Computed values

formula; space group; system; theory; result
K3P4N6F4(PF6); R-3; gap: G0W0; the Bethe-Salpeter equation (on r²SCAN's bands, from G0W0's gap); calculated photon energy of the first bright exciton (counted from G0W0's gap) 6.61 eV
BaPbSn; P3̄m1, #164; -; HSE06 with spin-orbit coupling; inversion energy by HSE06 (negative if inverted) -2.19 eV